Calculated properties

| Compound | System | Functional | Remark | Voronoi spin population of the atom [electrons] |
|---|---|---|---|---|
| zinc-blende gallium arsenide | silver on the gallium site, charge -1, spin 1/2, about C1 symmetry, nucleus: As with 4 Ga at 2.46 to 2.47 Å, 3.96 Å from the atom with the most spin | PBEsol on HSE06 geometries | sensitive to the k-mesh | 0.039 |